Computed values

ωB97X-D3(BJ) predicts that gaseous AlH2(NH3) (name: amminedihydridoaluminium) has a ZPE of 1.396 eV, a min. harmonic vib. freq. of 134 1/cm and an ω_max (harmonic) of 3615 1/cm.

HSE06 hybrid DFT gives an O vacancy with added NH near the a-HfO₂/a-In₂O₃ interface (5.4 Å into the a-HfO₂ from interface 1) (remark: one site in one model; a metastable level; the passivant doesn't stay bonded at the defect; includes a wider rearrangement of the stack; this method missed its lab check) an E_t − E_v (+4/+3), a-In₂O₃ of 1.42 eV.

PBEsol on r2SCAN geometries predicts that As on Mo's site at the top of the slip by 1/2[1-11] on (110) in Mo in Im-3m (remark: not checked against measurements; the reference site may not be converged) has an E_seg at the site nearest the fault plane, negative for binding of -0.879 eV.

r2SCAN on HSE06 geometries predicts that C on Si's site next to interstitial Cu in α-quartz SiO2 in P3221 (charge 0, spin 1/2, about C2 symmetry, nucleus: O with 2 Si at 1.62 to 1.63 Å, 4.26 Å from the atom with the most spin, mean of 2 alike) has a ¹⁷O C_Q of -4.71 MHz and a Voronoi spin population of the atom of 0.006 electrons.